{"compound": "2H-AlN", "system": "hydrogen–boron defect pair (H_i–B_Al), charge 0, spin 1/2, about Cs symmetry, nucleus: Al with 4 N at 1.89 to 1.96 Å, 3.28 Å from the atom with the most spin", "method": "PBEsol on HSE06 geometries", "remark": "this charge is never the stable one", "quadrupole coupling constant CQ(²⁷Al) [MHz]": -3.25, "integrated spin magnetization in the atom's Voronoi volume [electrons]": 0.021}